Calculated properties

We ran LDA + Landauer transport on Ni solute at the fcc Rh Σ3 (112)[1$\bar{1}$0] STGB (on Rh sites, solute coverage 2.83 atoms/nm²) (remark: the same calculation in r2SCAN missed its lab check on pure metals' clean boundaries; the functionals differ widely on the added resistance; what a magnetic solute adds depends strongly on the functional; the functionals differ on the solute's moment; may not be converged; its magnetic state is unsure) and found that its segregation-induced change in GB specific resistance is 0.026 fΩ m², its resistance-area product is 0.410 fΩ m², its R̄ is 48.6 % and its conductance per area from the Landauer formula is 1.185 ×10¹⁵ S/m².
When Ta solute at the fcc Ir Σ5 (001) twist boundary (on Ir sites, solute coverage 2.71 atoms/nm²) is calculated with LAK + Landauer transport (remark: the same calculation in r2SCAN missed its lab check on pure metals' clean boundaries; may not be converged), the segregation-induced change in GB specific resistance is 0.167 fΩ m², the resistance-area product is 0.790 fΩ m², the R̄ is 61.1 % and the conductance per area from the Landauer formula is 0.7741 ×10¹⁵ S/m².
We ran PBEsol + Landauer transport on Ti on the Al site at the Σ3 (111)[1$\bar{1}$0] symmetric tilt grain boundary of CsCl-type RuAl (6.49 at/nm² of solute) (remark: the same calculation in r2SCAN missed its lab check on pure metals' clean boundaries; the solute hardly binds there; the solute's site lies off the boundary plane; may not be converged) and found that its segregation-induced change in GB specific resistance is -0.15 fΩ m², its resistance-area product is 1.35 fΩ m², its R̄ is 65.1 % and its conductance per area from the Landauer formula is 0.4822 ×10¹⁵ S/m².
We ran LAK + Landauer transport on Mg impurity at the bcc W Σ9 (114)[1$\bar{1}$0] symmetric tilt GB (on W sites, solute coverage 4.69 atoms/nm²) (remark: the same calculation in r2SCAN missed its lab check on pure metals' clean boundaries; may not be converged) and found that its segregation-induced change in GB specific resistance is 0.19 fΩ m², its resistance-area product is 1.74 fΩ m², its R̄ is 57.0 % and its conductance per area from the Landauer formula is 0.3283 ×10¹⁵ S/m².